DFT results

According to rev-vdW-DF2, Al(CH3)3 adsorbed on Ru(10-15) precovered with 2.4 Me-amd per nm² (1.69 nm² cell, Me-amd: N,N'-dimethylacetamidinate) (remark: an adsorbed state may be short-lived; it may split as it lands) has a net adsorbate charge (Bader partitioning of the electron density) of 0.27 e, a work-function difference between the surface with and without the adsorbate of -0.06 eV and a wavenumber of the stiffest harmonic adsorbate mode of 3036 cm⁻¹.